Calculated properties

Formula, System, Theory, Remark, Result
a-InGaZnO4 (cooling rate 3 K/ps), "O atom (of a hydroxyl; neighbours Ga at 1.84 Å (which has 4 O), Zn at 2.02 Å (5 O); H at 0.983 Å; 0.98 Å from the defect) at interstitial H (charge +1; as a hydroxyl; nearest metals Ga at 2.4 Å, Zn at 2.5 Å, In at 2.9 Å, Zn at 3.0 Å and Ga at 3.3 Å), broadened by 1 eV, energy scale aligned to the experimental peak of ZnO", r²SCAN with half a core hole, such values missed their lab check; a learned potential made the glass, "O K-edge absorption threshold (taken at a cross-section of 0.25 Mb) 534.24 eV; E_centroid (O K-edge XAS, 528–548 eV) 540.43 eV; energy position of peak 1 of 4 in the O K-edge X-ray absorption near-edge structure 537.1 eV; E_peak (O K-edge XAS, 2nd of 4 peaks) 538.9 eV; oxygen K-edge NEXAFS peak position (3rd peak out of 4) 540.4 eV; O K-edge XAS peak position (4th of 4 peaks) 544.6 eV"
"amorphous mixed oxide of indium, gallium and zinc in the atomic proportions 3:1:1", "O atom (neighbours Ga at 1.81 Å (which has 4 O), Zn at 1.99 Å (4 O), In at 2.17 Å (5 O); 2.47 Å from the defect) at an O vacancy (charge +2; the missing O was bonded to 2 In, 1 Ga and 1 Zn; nearest metals Zn at 2.3 Å, In at 2.5 Å, In at 2.7 Å, Ga at 2.9 Å and In at 3.1 Å), broadened by 1 eV, energy scale aligned to the experimental peak of ZnO", r²SCAN with half a core hole, such values missed their lab check; a learned potential made the glass, "O K-edge absorption threshold (taken at a cross-section of 0.25 Mb) 531.67 eV; E_centroid (O K-edge XAS, 528–548 eV) 538.87 eV; energy position of peak 1 of 4 in the O K-edge X-ray absorption near-edge structure 534.0 eV; E_peak (O K-edge XAS, 2nd of 4 peaks) 536.6 eV; oxygen K-edge NEXAFS peak position (3rd peak out of 4) 538.8 eV; O K-edge XAS peak position (4th of 4 peaks) 546.4 eV"
a-InGaO (In:Ga = 2:1), "O atom (neighbours Ga at 1.88 Å (which has 5 O), In at 2.07 Å (5 O), In at 2.22 Å (6 O); 3.53 Å from the defect) at an O vacancy (charge +2; the missing O was bonded to 2 In and 1 Ga; nearest metals Ga at 2.6 Å, In at 2.6 Å, In at 2.8 Å, In at 3.2 Å and In at 3.4 Å), broadened by 1 eV, energy scale aligned to the experimental peak of ZnO", LAK with a full core hole on r²SCAN geometries, such values missed their lab check; a learned potential made the glass; includes a lasting rearrangement of the glass, "O K-edge absorption threshold (taken at a cross-section of 0.25 Mb) 531.44 eV; E_centroid (O K-edge XAS, 528–548 eV) 538.40 eV; energy position of peak 1 of 4 in the O K-edge X-ray absorption near-edge structure 533.6 eV; E_peak (O K-edge XAS, 2nd of 4 peaks) 536.7 eV; oxygen K-edge NEXAFS peak position (3rd peak out of 4) 539.0 eV; O K-edge XAS peak position (4th of 4 peaks) 546.7 eV"
amorphous In-Ga-Zn oxide (In:Ga:Zn = 2:1:2), "O atom (neighbours Zn at 1.94 Å (which has 4 O), Zn at 1.95 Å (5 O), Zn at 1.96 Å (4 O), Zn at 2.02 Å (4 O)), defect-free, quenched sample 5, 1 eV broadening, energy scale calibrated to ZnO's measured peak", r²SCAN with a full core hole, such values missed their lab check; a learned potential made the glass, "O K-edge absorption threshold (taken at a cross-section of 0.25 Mb) 532.56 eV; E_centroid (O K-edge XAS, 528–548 eV) 538.71 eV; energy position of peak 1 of 2 in the O K-edge X-ray absorption near-edge structure 535.8 eV; E_peak (O K-edge XAS, 2nd of 2 peaks) 542.6 eV"
amorphous In-Ga-Zn oxide (In:Ga:Zn = 1:3:6), "O atom (neighbours Zn at 1.87 Å (which has 4 O), Zn at 1.91 Å (4 O), Zn at 1.92 Å (4 O)), defect-free, quenched sample 7, 1 eV broadening, energy scale calibrated to ZnO's measured peak", r²SCAN with half a core hole, such values missed their lab check; a learned potential made the glass, "O K-edge absorption threshold (taken at a cross-section of 0.25 Mb) 531.36 eV; E_centroid (O K-edge XAS, 528–548 eV) 538.83 eV; energy position of peak 1 of 3 in the O K-edge X-ray absorption near-edge structure 533.3 eV; E_peak (O K-edge XAS, 2nd of 3 peaks) 537.8 eV; oxygen K-edge NEXAFS peak position (3rd peak out of 3) 545.3 eV"
glassy Ga2O3, "O atom (neighbours Ga at 1.80 Å (which has 4 O), Ga at 1.96 Å (5 O), Ga at 1.98 Å (5 O)), no defects, quench no. 7, restructured to lower energy, spectral broadening 1 eV, energy calibration based on the experimental peak position of ZnO", r²SCAN with half a core hole, such values missed their lab check; a learned potential made the glass, "O K-edge absorption threshold (taken at a cross-section of 0.25 Mb) 533.07 eV; E_centroid (O K-edge XAS, 528–548 eV) 539.26 eV; energy position of peak 1 of 2 in the O K-edge X-ray absorption near-edge structure 535.4 eV; E_peak (O K-edge XAS, 2nd of 2 peaks) 542.8 eV"
"amorphous mixed oxide of indium, gallium and zinc in the atomic proportions 1:4:1", "O atom (neighbours Ga at 1.85 Å (which has 3 O), Zn at 1.95 Å (4 O), In at 2.06 Å (6 O); 3.23 Å from the defect) at an O vacancy (charge 0; the missing O was bonded to 3 Ga; nearest metals Ga at 1.4 Å, Ga at 1.6 Å, Ga at 2.1 Å, Ga at 2.8 Å and Ga at 3.4 Å), broadened by 1 eV, energy scale aligned to the experimental peak of ZnO", r²SCAN with a full core hole, such values missed their lab check; a learned potential made the glass, "O K-edge absorption threshold (taken at a cross-section of 0.25 Mb) 531.75 eV; E_centroid (O K-edge XAS, 528–548 eV) 538.87 eV; energy position of peak 1 of 3 in the O K-edge X-ray absorption near-edge structure 535.9 eV; E_peak (O K-edge XAS, 2nd of 3 peaks) 539.2 eV; oxygen K-edge NEXAFS peak position (3rd peak out of 3) 544.5 eV"
a-GaZnO (Ga:Zn = 1:1), "O atom (neighbours Ga at 1.80 Å (which has 4 O), Zn at 1.88 Å (4 O), Zn at 2.03 Å (4 O)), defect-free quenched configuration #2, spectral broadening 1 eV, measured ZnO peak used as the energy calibration standard", r²SCAN with a full core hole, such values missed their lab check; a learned potential made the glass, "O K-edge absorption threshold (taken at a cross-section of 0.25 Mb) 532.09 eV; E_centroid (O K-edge XAS, 528–548 eV) 538.64 eV; energy position of peak 1 of 3 in the O K-edge X-ray absorption near-edge structure 533.7 eV; E_peak (O K-edge XAS, 2nd of 3 peaks) 537.2 eV; oxygen K-edge NEXAFS peak position (3rd peak out of 3) 544.8 eV"
a-InGaO (In:Ga = 3:1), "O atom (neighbours Ga at 1.87 Å (which has 4 O), Ga at 1.94 Å (3 O), In at 2.21 Å (6 O); 3.27 Å from the defect) at an O vacancy (charge 0; the missing O was bonded to 2 In and 2 Ga; nearest metals Ga at 1.5 Å, Ga at 1.7 Å, In at 2.5 Å, In at 2.7 Å and In at 3.6 Å), broadened by 1 eV, energy scale aligned to the experimental peak of ZnO", r²SCAN with half a core hole, such values missed their lab check; a learned potential made the glass, "O K-edge absorption threshold (taken at a cross-section of 0.25 Mb) 532.06 eV; E_centroid (O K-edge XAS, 528–548 eV) 538.84 eV; energy position of peak 1 of 4 in the O K-edge X-ray absorption near-edge structure 534.6 eV; E_peak (O K-edge XAS, 2nd of 4 peaks) 537.3 eV; oxygen K-edge NEXAFS peak position (3rd peak out of 4) 540.1 eV; O K-edge XAS peak position (4th of 4 peaks) 544.8 eV"
"amorphous mixed oxide of indium, gallium and zinc in the atomic proportions 2:3:1", "O atom (of a hydroxyl; neighbours In at 2.20 Å (which has 6 O), In at 2.24 Å (5 O), In at 2.26 Å (5 O); H at 0.980 Å; 0.98 Å from the defect) at interstitial H (charge +1; as a hydroxyl; nearest metals Zn at 2.5 Å, Ga at 2.6 Å, In at 2.6 Å, In at 2.7 Å and In at 2.7 Å), broadened by 1 eV, energy scale aligned to the experimental peak of ZnO", r²SCAN with a full core hole, such values missed their lab check; a learned potential made the glass, "O K-edge absorption threshold (taken at a cross-section of 0.25 Mb) 533.54 eV; E_centroid (O K-edge XAS, 528–548 eV) 539.26 eV; energy position of peak 1 of 2 in the O K-edge X-ray absorption near-edge structure 535.3 eV; E_peak (O K-edge XAS, 2nd of 2 peaks) 539.1 eV"
"amorphous mixed oxide of indium, gallium and zinc in the atomic proportions 2:1:3", "O atom (neighbours Zn at 1.89 Å (which has 5 O), Ga at 1.92 Å (4 O), Zn at 1.97 Å (4 O), In at 2.45 Å (6 O); 3.93 Å from the defect) at an O vacancy (charge +2; the missing O was bonded to 2 In, 1 Ga and 1 Zn; nearest metals In at 2.2 Å, Ga at 2.3 Å, In at 2.3 Å, Zn at 2.9 Å and Zn at 3.4 Å), broadened by 1 eV, energy scale aligned to the experimental peak of ZnO", LAK with a full core hole on r²SCAN geometries, such values missed their lab check; a learned potential made the glass; includes a lasting rearrangement of the glass, "O K-edge absorption threshold (taken at a cross-section of 0.25 Mb) 531.61 eV; E_centroid (O K-edge XAS, 528–548 eV) 538.74 eV; energy position of peak 1 of 3 in the O K-edge X-ray absorption near-edge structure 533.0 eV; E_peak (O K-edge XAS, 2nd of 3 peaks) 536.8 eV; oxygen K-edge NEXAFS peak position (3rd peak out of 3) 544.0 eV"
"amorphous mixed oxide of indium, gallium and zinc in the atomic proportions 10:1:1", "O atom (neighbours Ga at 1.80 Å (which has 4 O), In at 2.07 Å (6 O), In at 2.10 Å (6 O)), defect-free quenched configuration #6, spectral broadening 1 eV, measured ZnO peak used as the energy calibration standard", r²SCAN with half a core hole, such values missed their lab check; a learned potential made the glass, "O K-edge absorption threshold (taken at a cross-section of 0.25 Mb) 532.60 eV; E_centroid (O K-edge XAS, 528–548 eV) 538.79 eV; energy position of peak 1 of 5 in the O K-edge X-ray absorption near-edge structure 534.4 eV; E_peak (O K-edge XAS, 2nd of 5 peaks) 536.2 eV; oxygen K-edge NEXAFS peak position (3rd peak out of 5) 538.4 eV; O K-edge XAS peak position (4th of 5 peaks) 540.1 eV"
a-InZnO (In:Zn = 1:3), "O atom (neighbours Zn at 2.02 Å (which has 4 O), Zn at 2.03 Å (4 O), In at 2.20 Å (5 O), In at 2.24 Å (6 O)), defect-free quenched configuration #6, spectral broadening 1 eV, measured ZnO peak used as the energy calibration standard", r²SCAN with a full core hole, such values missed their lab check; a learned potential made the glass, "O K-edge absorption threshold (taken at a cross-section of 0.25 Mb) 531.49 eV; E_centroid (O K-edge XAS, 528–548 eV) 538.30 eV; energy position of peak 1 of 4 in the O K-edge X-ray absorption near-edge structure 533.3 eV; E_peak (O K-edge XAS, 2nd of 4 peaks) 535.2 eV; oxygen K-edge NEXAFS peak position (3rd peak out of 4) 537.9 eV; O K-edge XAS peak position (4th of 4 peaks) 544.8 eV"
amorphous Ga-Zn oxide (Ga:Zn = 2:1), "O atom (neighbours Ga at 1.83 Å (which has 4 O), Ga at 1.87 Å (4 O), Zn at 2.00 Å (4 O)), defect-free, quenched sample 5, 1 eV broadening, energy scale calibrated to ZnO's measured peak", r²SCAN with half a core hole, such values missed their lab check; a learned potential made the glass, "O K-edge absorption threshold (taken at a cross-section of 0.25 Mb) 532.75 eV; E_centroid (O K-edge XAS, 528–548 eV) 538.96 eV; energy position of peak 1 of 4 in the O K-edge X-ray absorption near-edge structure 536.0 eV; E_peak (O K-edge XAS, 2nd of 4 peaks) 537.8 eV; oxygen K-edge NEXAFS peak position (3rd peak out of 4) 540.7 eV; O K-edge XAS peak position (4th of 4 peaks) 545.9 eV"
a-GaZnO (Ga:Zn = 1:5), "O atom (neighbours Ga at 1.81 Å (which has 4 O), Zn at 1.99 Å (4 O), Zn at 2.00 Å (4 O), Zn at 2.20 Å (5 O)), defect-free quenched configuration #1, spectral broadening 1 eV, measured ZnO peak used as the energy calibration standard", r²SCAN with a full core hole, such values missed their lab check; a learned potential made the glass, "O K-edge absorption threshold (taken at a cross-section of 0.25 Mb) 532.45 eV; E_centroid (O K-edge XAS, 528–548 eV) 538.63 eV; energy position of peak 1 of 2 in the O K-edge X-ray absorption near-edge structure 535.6 eV; E_peak (O K-edge XAS, 2nd of 2 peaks) 543.4 eV"
a-GaZnO (Ga:Zn = 1:2), "O atom (neighbours Ga at 1.86 Å (which has 4 O), Zn at 2.01 Å (4 O), Zn at 2.01 Å (4 O), Zn at 2.18 Å (4 O); 2.73 Å from the defect) at an O vacancy (charge +2; the missing O was bonded to 4 Zn; nearest metals Zn at 2.1 Å, Zn at 2.4 Å, Zn at 2.5 Å, Zn at 2.9 Å and Ga at 3.0 Å), broadened by 1 eV, energy scale aligned to the experimental peak of ZnO", r²SCAN with a full core hole, such values missed their lab check; a learned potential made the glass; includes a lasting rearrangement of the glass, "O K-edge absorption threshold (taken at a cross-section of 0.25 Mb) 532.08 eV; E_centroid (O K-edge XAS, 528–548 eV) 538.48 eV; energy position of peak 1 of 3 in the O K-edge X-ray absorption near-edge structure 535.6 eV; E_peak (O K-edge XAS, 2nd of 3 peaks) 537.7 eV; oxygen K-edge NEXAFS peak position (3rd peak out of 3) 546.9 eV"
"amorphous mixed oxide of indium, gallium and zinc in the atomic proportions 2:2:1", "O atom (neighbours Ga at 1.97 Å (which has 5 O), In at 2.17 Å (5 O), In at 2.32 Å (5 O), In at 2.33 Å (5 O)), defect-free quenched configuration #6, spectral broadening 1 eV, measured ZnO peak used as the energy calibration standard", r²SCAN with a full core hole, such values missed their lab check; a learned potential made the glass, "O K-edge absorption threshold (taken at a cross-section of 0.25 Mb) 531.65 eV; E_centroid (O K-edge XAS, 528–548 eV) 538.16 eV; energy position of peak 1 of 3 in the O K-edge X-ray absorption near-edge structure 532.9 eV; E_peak (O K-edge XAS, 2nd of 3 peaks) 535.0 eV; oxygen K-edge NEXAFS peak position (3rd peak out of 3) 537.6 eV"
a-InGaO (In:Ga = 1:5), "O atom (neighbours Ga at 1.86 Å (which has 5 O), Ga at 1.89 Å (5 O), In at 2.11 Å (6 O)), defect-free quenched configuration #4, spectral broadening 1 eV, measured ZnO peak used as the energy calibration standard", r²SCAN with half a core hole, such values missed their lab check; a learned potential made the glass, "O K-edge absorption threshold (taken at a cross-section of 0.25 Mb) 532.29 eV; E_centroid (O K-edge XAS, 528–548 eV) 539.60 eV; energy position of peak 1 of 3 in the O K-edge X-ray absorption near-edge structure 534.8 eV; E_peak (O K-edge XAS, 2nd of 3 peaks) 540.5 eV; oxygen K-edge NEXAFS peak position (3rd peak out of 3) 541.7 eV"
"amorphous mixed oxide of indium, gallium and zinc in the atomic proportions 4:1:1", "mean spectrum of 8 random O atoms, defect-free quenched configuration #5, spectral broadening 1 eV, measured ZnO peak used as the energy calibration standard", r²SCAN with half a core hole, such values missed their lab check; a learned potential made the glass, "O K-edge absorption threshold (taken at a cross-section of 0.25 Mb) 531.55 eV; E_centroid (O K-edge XAS, 528–548 eV) 538.50 eV; energy position of peak 1 of 2 in the O K-edge X-ray absorption near-edge structure 533.7 eV; E_peak (O K-edge XAS, 2nd of 2 peaks) 539.0 eV"
amorphous In-Ga-Zn oxide (In:Ga:Zn = 3:1:2), "O atom (neighbours In at 2.13 Å (which has 5 O), In at 2.17 Å (5 O), Zn at 2.20 Å (5 O), In at 2.22 Å (5 O)), defect-free, quenched sample 7, 1 eV broadening, energy scale calibrated to ZnO's measured peak", r²SCAN with a full core hole, such values missed their lab check; a learned potential made the glass, "O K-edge absorption threshold (taken at a cross-section of 0.25 Mb) 530.75 eV; E_centroid (O K-edge XAS, 528–548 eV) 538.30 eV; energy position of peak 1 of 3 in the O K-edge X-ray absorption near-edge structure 532.3 eV; E_peak (O K-edge XAS, 2nd of 3 peaks) 537.2 eV; oxygen K-edge NEXAFS peak position (3rd peak out of 3) 540.2 eV"
amorphous In-Zn oxide (In:Zn = 5:1), "O atom (neighbours In at 2.07 Å (which has 5 O), In at 2.08 Å (5 O), In at 2.08 Å (6 O)), defect-free, quenched sample 6, 1 eV broadening, energy scale calibrated to ZnO's measured peak", r²SCAN with a full core hole, such values missed their lab check; a learned potential made the glass, "O K-edge absorption threshold (taken at a cross-section of 0.25 Mb) 531.35 eV; E_centroid (O K-edge XAS, 528–548 eV) 538.61 eV; energy position of peak 1 of 3 in the O K-edge X-ray absorption near-edge structure 533.1 eV; E_peak (O K-edge XAS, 2nd of 3 peaks) 539.9 eV; oxygen K-edge NEXAFS peak position (3rd peak out of 3) 547.1 eV"
a-InZnO (In:Zn = 1:2), "O atom (neighbours Zn at 1.94 Å (which has 4 O), In at 2.06 Å (5 O), In at 2.10 Å (6 O)), defect-free quenched configuration #2, spectral broadening 1 eV, measured ZnO peak used as the energy calibration standard", r²SCAN with a full core hole, such values missed their lab check; a learned potential made the glass, "O K-edge absorption threshold (taken at a cross-section of 0.25 Mb) 531.54 eV; E_centroid (O K-edge XAS, 528–548 eV) 538.24 eV; energy position of peak 1 of 2 in the O K-edge X-ray absorption near-edge structure 533.1 eV; E_peak (O K-edge XAS, 2nd of 2 peaks) 537.1 eV"
a-GaZnO (Ga:Zn = 5:1), "O atom (neighbours Ga at 1.81 Å (which has 4 O), Ga at 1.82 Å (4 O), Zn at 2.09 Å (4 O)), defect-free quenched configuration #8, spectral broadening 1 eV, measured ZnO peak used as the energy calibration standard", LAK with a full core hole on r²SCAN geometries, such values missed their lab check; a learned potential made the glass, "O K-edge absorption threshold (taken at a cross-section of 0.25 Mb) 532.43 eV; E_centroid (O K-edge XAS, 528–548 eV) 538.78 eV; energy position of peak 1 of 2 in the O K-edge X-ray absorption near-edge structure 534.5 eV; E_peak (O K-edge XAS, 2nd of 2 peaks) 538.4 eV"
amorphous In-Ga-Zn oxide (In:Ga:Zn = 1:3:2), "O atom (neighbours Ga at 1.82 Å (which has 4 O), Ga at 1.88 Å (4 O), In at 2.11 Å (5 O)), defect-free, quenched sample 6, 1 eV broadening, energy scale calibrated to ZnO's measured peak", r²SCAN with a full core hole, such values missed their lab check; a learned potential made the glass, "O K-edge absorption threshold (taken at a cross-section of 0.25 Mb) 532.38 eV; E_centroid (O K-edge XAS, 528–548 eV) 538.88 eV; energy position of peak 1 of 4 in the O K-edge X-ray absorption near-edge structure 534.5 eV; E_peak (O K-edge XAS, 2nd of 4 peaks) 537.6 eV; oxygen K-edge NEXAFS peak position (3rd peak out of 4) 540.7 eV; O K-edge XAS peak position (4th of 4 peaks) 546.5 eV"
amorphous In-Zn oxide (In:Zn = 2:1), "O atom (neighbours Zn at 2.03 Å (which has 4 O), Zn at 2.08 Å (4 O), In at 2.09 Å (5 O), In at 2.17 Å (5 O); 3.36 Å from the defect) at an O vacancy (charge +2; the missing O was bonded to 3 In; nearest metals In at 2.0 Å, In at 2.3 Å, Zn at 3.3 Å, In at 3.3 Å and In at 3.6 Å), 1 eV broadening, energy scale calibrated to ZnO's measured peak", r²SCAN with a full core hole, such values missed their lab check; a learned potential made the glass; the structure isn't a minimum in HSE06; includes a lasting rearrangement of the glass, "O K-edge absorption threshold (taken at a cross-section of 0.25 Mb) 531.33 eV; E_centroid (O K-edge XAS, 528–548 eV) 538.44 eV; energy position of peak 1 of 5 in the O K-edge X-ray absorption near-edge structure 533.2 eV; E_peak (O K-edge XAS, 2nd of 5 peaks) 536.5 eV; oxygen K-edge NEXAFS peak position (3rd peak out of 5) 538.4 eV; O K-edge XAS peak position (4th of 5 peaks) 542.9 eV"
amorphous In-Ga-Zn oxide (In:Ga:Zn = 2:1:1), "O atom (neighbours Ga at 1.86 Å (which has 4 O), Ga at 1.95 Å (5 O), Ga at 1.97 Å (4 O)), defect-free, quenched sample 7, 1 eV broadening, energy scale calibrated to ZnO's measured peak", r²SCAN with half a core hole, such values missed their lab check; a learned potential made the glass, "O K-edge absorption threshold (taken at a cross-section of 0.25 Mb) 532.72 eV; E_centroid (O K-edge XAS, 528–548 eV) 539.08 eV; O K-edge absorption peak energy (single peak) 536.1 eV"
a-InGaO (In:Ga = 1:2), "O atom (neighbours Ga at 1.90 Å (which has 5 O), In at 2.04 Å (6 O), In at 2.07 Å (5 O); 3.62 Å from the defect) at an O vacancy (charge 0; the missing O was bonded to 1 In and 2 Ga; nearest metals Ga at 1.4 Å, Ga at 2.0 Å, In at 2.1 Å, Ga at 3.4 Å and Ga at 3.4 Å), broadened by 1 eV, energy scale aligned to the experimental peak of ZnO", r²SCAN with half a core hole, such values missed their lab check; a learned potential made the glass, "O K-edge absorption threshold (taken at a cross-section of 0.25 Mb) 531.29 eV; E_centroid (O K-edge XAS, 528–548 eV) 539.15 eV; energy position of peak 1 of 2 in the O K-edge X-ray absorption near-edge structure 532.4 eV; E_peak (O K-edge XAS, 2nd of 2 peaks) 538.3 eV"
"amorphous mixed oxide of indium, gallium and zinc in the atomic proportions 3:2:1", "O atom (neighbours Ga at 1.84 Å (which has 4 O), Ga at 2.00 Å (5 O), Zn at 2.05 Å (4 O), Zn at 2.18 Å (5 O)), defect-free quenched configuration #7, spectral broadening 1 eV, measured ZnO peak used as the energy calibration standard", LAK with a full core hole on r²SCAN geometries, such values missed their lab check; a learned potential made the glass, "O K-edge absorption threshold (taken at a cross-section of 0.25 Mb) 532.38 eV; E_centroid (O K-edge XAS, 528–548 eV) 538.74 eV; energy position of peak 1 of 2 in the O K-edge X-ray absorption near-edge structure 535.3 eV; E_peak (O K-edge XAS, 2nd of 2 peaks) 538.3 eV"
a-InZnO (In:Zn = 1:5), "O atom (of a hydroxyl; neighbours Zn at 2.02 Å (which has 4 O), Zn at 2.04 Å (4 O), Zn at 2.20 Å (5 O); H at 0.972 Å; 0.97 Å from the defect) at interstitial H (charge +1; as a hydroxyl; nearest metals Zn at 2.4 Å, Zn at 2.4 Å, Zn at 2.6 Å, Zn at 2.7 Å and Zn at 2.7 Å), broadened by 1 eV, energy scale aligned to the experimental peak of ZnO", r²SCAN with half a core hole, such values missed their lab check; a learned potential made the glass, "O K-edge absorption threshold (taken at a cross-section of 0.25 Mb) 534.09 eV; E_centroid (O K-edge XAS, 528–548 eV) 539.83 eV; O K-edge absorption peak energy (single peak) 538.2 eV"
a-InGaO (In:Ga = 1:1), "O atom (neighbours Ga at 1.84 Å (which has 4 O), Ga at 1.87 Å (5 O), Ga at 2.01 Å (5 O)), defect-free quenched configuration #5, spectral broadening 1 eV, measured ZnO peak used as the energy calibration standard", r²SCAN with half a core hole, such values missed their lab check; a learned potential made the glass, "O K-edge absorption threshold (taken at a cross-section of 0.25 Mb) 532.95 eV; E_centroid (O K-edge XAS, 528–548 eV) 539.41 eV; energy position of peak 1 of 3 in the O K-edge X-ray absorption near-edge structure 534.9 eV; E_peak (O K-edge XAS, 2nd of 3 peaks) 538.3 eV; oxygen K-edge NEXAFS peak position (3rd peak out of 3) 541.6 eV"
"amorphous mixed oxide of indium, gallium and zinc in the atomic proportions 4:2:3", O atom (of those within 4 Å) whose 1s level changes most at an O vacancy (charge 0), LAK with a full core hole on r²SCAN geometries, such values missed their lab check; a learned potential made the glass; some sites may ionize in a larger cell; some sites include a lasting rearrangement of the glass, "onset energy E_onset of the O K absorption edge at 0.25 Mb (average of 23 site values, 1 eV broadening, calibrated against the measured ZnO peak) 531.41 eV; lowest site-resolved O K-edge NEXAFS onset (23 sites, threshold of 0.25 Mb, spectra broadened by 1 eV and calibrated to the experimental peak of ZnO) 530.66 eV; O K-edge onset (σ = 0.25 Mb, 1 eV broadening, calibrated to expt. ZnO peak, max. of 23 sites) 532.40 eV; 1σ dispersion in the onset position of the oxygen K absorption edge over 23 sites 0.46 eV; mean O K-edge absorption onset over the 3 sites bonded to 2 In, 1 Ga and 1 Zn (cross-section threshold 0.25 Mb, 1 eV broadening, calibrated to the measured ZnO peak) 531.75 eV; site-averaged oxygen K-edge X-ray absorption onset for the 4 atoms bound to 3 indium and 1 zinc (taken at 0.25 Mb after 1 eV broadening and calibration to the experimental peak of ZnO) 531.22 eV"